crystal  system  method  remark  carbon-13 contact hyperfine coupling [MHz]  axial component b of the carbon-13 hyperfine tensor (A∥ = a + 2b) [MHz]
4H-SiC  chlorine substituting for carbon, 4H polytype, charge +2, spin 1/2, on the hexagonal site of C, about Cs symmetry, nucleus: C with 4 Si at 1.83 to 1.91 Å, 1.83 Å from the atom with the most spin  r²SCAN on HSE06 geometries  in a test radical the isotropic part was over 25% off the all-electron value  29.9  1.68